First-principles data

Formula; Symmetry; lab value; Theory; Magnetisation μ_0M [T]; Degree of spin polarisation at the Fermi energy [%]
Fe₃Al (triiron aluminide); No. 194; Fe3Al (phase not stated): saturation magnetisation 1.4 T (13 wt% Al); DFT (r2SCAN); 1.74; -23